Computed values

r2SCAN+rVV10//rev-vdW-DF2 predicts that the reaction W(CO)6(g) + 12 H2(g) → W(s) + 3 C2H4(g) + 6 H2O(g) (remark: this method missed its lab check, putting depositions too far uphill) has an electronic reaction energy of -5.49 eV, a reaction free energy with each gas at 1 bar (200 °C) of -1.73 eV, a reaction free energy with each gas at 1 bar (300 °C) of -1.36 eV and a reaction free energy with each gas at 1 bar (400 °C) of -0.95 eV.